Formula; System; Method; Remark; Result
rutile stannic oxide; Os_Sn defect, spin magnetic moments of 1 and 0 μB in charge states +3 and +2, respectively; r2SCAN; "one charge would lose its carrier to a band; this method missed its lab check"; "(+3/+2) charge transition level above the VBM -0.40 eV; (+3/+2) charge transition level below the CBM 2.18 eV"
WCl5 adsorbed on the silicon-terminated (112) face of tetragonal WSi2 already covered with 6.4 chlorine atoms per square nanometer; simulation cell of 1.24 nm² in the surface plane; optB88-vdW//rev-vdW-DF2; "the same calculation in rev-vdW-DF2 missed its lab check on clean surfaces; the surface itself rearranges; the layer has a lower arrangement that the search missed; may include a further rebuilding of the surface"; ΔE_ads (negative for stable adsorption) -0.78 eV